At the r2SCAN+rVV10 level, Cs3Dy2YS6 (C2/m) shows an enthalpy of formation of -2.18 eV atom⁻¹.
According to DFT-r2SCAN, Co3Rh2 (I4/mmm) has an enthalpy of formation of 0.02 eV atom⁻¹.
According to r2SCAN+U+rVV10, AgVCl5 (C2/c) has an enthalpy of formation of -0.98 eV atom⁻¹.
At the DFT-r2SCAN level, Y3ZnSi2 (Pnma) shows an enthalpy of formation of -0.73 eV atom⁻¹.
At the DFT-r2SCAN level, LuCuZrS4 (Imma) shows an enthalpy of formation of -1.68 eV atom⁻¹.
At the r2SCAN+rVV10 level, SrAgPb2Cl8 (P2/m) shows an enthalpy of formation of -1.52 eV atom⁻¹.
According to r2SCAN+U+rVV10, LiNi2Br6 (C2/m) has an enthalpy of formation of -0.75 eV atom⁻¹.
At the r2SCAN+U level, K2Mn2O3 (P21/c) shows an enthalpy of formation of -1.76 eV atom⁻¹.